First-principles data

At the DFT-r2SCAN level, monoclinic Na₂AgCuF₆ (#14) shows an electron effective mass of 3.80 m_e.

According to r2SCAN+rVV10, Ag2CuBrCl2 (Cmc21) has an electron effective mass of 0.47 m_e.

According to DFT-r2SCAN, trigonal Tl₃Mg₂SnF₉ (#164) has an electron effective mass of 1.00 m_e.

At the r2SCAN+rVV10 level, triclinic C₁₂H₃₂Er₂O₂₂ (#2) shows an electron effective mass of 5.10 m_e.